DFT results

Task: estimate the PBEsol on HSE06 geometries result for the model's only Ga atom bonded to three N and one H in the GaN in a stack of HfO2 on GaN(0001) (remark: atoms' shifts narrowly missed their lab check; one small model of the interface).
Answer: initial-state Ga 2p binding-energy shift (relative to the mean line inside the GaN) -0.18 eV

Task: estimate the PBEsol on HSE06 geometries result for the model's only Ga atom bonded to three N and one H in the GaN in a stack of Al2O3-covered GaN(0001) (remark: atoms' shifts narrowly missed their lab check; one small model of the interface; the glass has partly ordered).
Answer: initial-state Ga 2p binding-energy shift (relative to the mean line inside the GaN) -0.27 eV